[PBE+D3(BJ)] W3MoS6Se2 (space group Imm2), +2% biaxial strain in the (010) plane: harmonic mean of the directional hole effective masses = 0.653 m_0, E(ε) − E(0) = 11.69 meV atom⁻¹, mean in-plane stress (negative in compression) = 5.167 GPa
[DFT (PBEsol)] ordered Si0.5Ge2.5N4 (space group #6), biaxial ε_∥ = -3%, (010) plane (remark: doubtful): harmonic mean of the directional hole effective masses = 1.311 m_0, E(ε) − E(0) = 29.93 meV atom⁻¹
[DFT (PBEsol)] alpha-LiAlO2 (space group R-3m): harmonic mean of the directional hole effective masses = 1.716 m_0
[DFT (PBEsol)] ordered Sn0.5Si0.5O2 (space group #7), ε_biax = +4.5% in the (001) plane, all other strains zero (remark: doubtful): harmonic mean of the directional hole effective masses = 5.287 m_0
[GLLB-SC] ordered TlCl0.5I0.5 (space group #38): harmonic mean of the directional hole effective masses = 0.365 m_0
[r²SCAN+D3(BJ)] ordered GaTe0.5Se0.5, two-dimensional (2D) nanosheet: harmonic mean of the directional hole effective masses = 0.205 m_0
[r²SCAN+D3(BJ)] ordered InSe0.75S0.25 (space group #160), ε_biax = -2.4% in the (0001) plane, all other strains zero: harmonic mean of the directional hole effective masses = 0.238 m_0
[DFT (PBEsol)] TaNbO5 (space group Pm), +2% biaxial strain in the (001) plane, other dimensions held (remark: doubtful): harmonic mean of the directional hole effective masses = 2.217 m_0
[r2SCAN meta-GGA] CdZnSSe (space group Pmm2), +3.6% uniaxial strain along [010]: harmonic mean of the directional hole effective masses = 0.331 m_0
[DFT (PBE)] Y2BiSbO7 (space group #74), +1.8% [001]/[010] shear strain (remark: doubtful): harmonic mean of the directional hole effective masses = 1.856 m_0
[r²SCAN+D3(BJ)] ordered In0.5Ga0.5S0.375Se0.625 (space group #156): harmonic mean of the directional hole effective masses = 0.326 m_0
[r2SCAN meta-GGA] SiC (silicon carbide) (space group #156), +3% [0001] uniaxial strain, lateral dimensions fixed: harmonic mean of the directional hole effective masses = 0.558 m_0 [measured: unstrained SiC (phase not stated): hole mass 1 m_e]
[DFT (PBEsol)] AlSb (space group F-43m), +0.5% uniaxial strain along [111]: harmonic mean of the directional hole effective masses = 0.172 m_0, E(ε) − E(0) = 0.198 meV atom⁻¹, uniaxial tensile stress (negative in compression) = 0.448 GPa [measured: unstrained AlSb (zincblende, F-43m): hole mass 0.4 m_e (300 K)]
[DFT (PBEsol)] MgZn2O3 (space group #156), pressure: 12 GPa (remark: doubtful): harmonic mean of the directional hole effective masses = 0.655 m_0
[DFT (PBEsol)] NaPF6 (sodium hexafluorophosphate) (space group #225) (remark: doubtful): harmonic mean of the directional hole effective masses = 6.059 m_0
[DFT (PBEsol)] CdGa2O4 (cadmium gallate) (space group #160) (remark: doubtful): harmonic mean of the directional hole effective masses = 1.671 m_0